compound; space group; system; method; result
cubic Hf3ZrN; Pm-3m, cubic; -; r2SCAN; density of states within about 0.4 eV of the Fermi level 0.803 states/eV per atom
monoclinic Pt2Ni3CuAl6; Cm, monoclinic; Ag dopant on a Pt site (next to 8 Al, 1 Cu, 4 Ni and 1 Pt), 1 out of 6; r2SCAN+SOC; density of states within about 0.4 eV of the Fermi level 0.288 states/eV per atom
orthorhombic YNi5B2; Immm, orthorhombic; neutral B vacancy, cell size N_atoms = 32; HSE12s; density of states within about 0.4 eV of the Fermi level 0.391 states/eV per atom
SmC3O6H3; R3m; neutral Li interstitial, 26-atom cell; PBEsol; "density of states within about 0.4 eV of the Fermi level 0.492 states/eV per atom; spin polarisation near the Fermi level 100 %; net spin moment of the cell 11 μB; largest spin moment on one atom 5.302 μB"